DFT results

At the PBEsol level, Fe2CoNi in P4/mmm shows a lowest optical-branch frequency at the BZ center (negative for an imaginary mode) of 185.7 cm^-1.

According to PET-OMAD-S (machine-learned potential), Ge$_3$Si$_2$Sn in #119 has a lowest optical-branch frequency at the BZ center (negative for an imaginary mode) of 52.65 cm^-1.

According to MACE-MPA-0 (machine-learned potential), BiPdPtSb in #156 has a lowest optical-branch frequency at the BZ center (negative for an imaginary mode) of 62.58 cm^-1.

According to SevenNet-l3i5 (machine-learned potential), Al$_3$CuNiPt in #99 has a lowest optical-branch frequency at the BZ center (negative for an imaginary mode) of 59.08 cm^-1.